When a single Cu adatom on Cu(100) with Zn in a quarter of its top layer is calculated with transition-state theory on PBEsol with r2SCAN+rVV10's prefactor (remark: not checked against measurements; the added element's arrangement is assumed), the rate per path of hopping in the easiest direction (25 °C) is 150 s⁻¹, the rate per path of hopping in the easiest direction (100 °C) is 18000 s⁻¹, the rate per path of hopping in the easiest direction (250 °C) is 4.3e+06 s⁻¹ and the rate per path of hopping in the easiest direction (400 °C) is 9e+07 s⁻¹.